Calculated properties

According to PET-OMAD-S (machine-learned potential), cubic ordered Sn0.5Ge0.5 (F-43m) has an atomic volume of 28.5 Å³/atom.
At the DFT (PBE) level, orthorhombic Cr2MoN3 (Immm) shows a ρ_calc of 7.173 g/cm³, a mean nearest-neighbour distance of 2.066 Å, a lattice parameter a of 2.936 Å, a b of 4.184 Å, a lattice parameter c of 9.121 Å and an average nearest-neighbor distance at the 6-coordinate Cr site of 2.079 Å.
According to DFT (PBEsol), Mg2Zn3O5 (R3m) has an atomic volume of 11.9 Å³/atom.
According to r2SCAN meta-GGA, monoclinic ordered W0.75Mo0.25O3 (Cm) (under uniaxial strain of -1.2% in the [100] direction) has an atomic volume of 14.0 Å³/atom.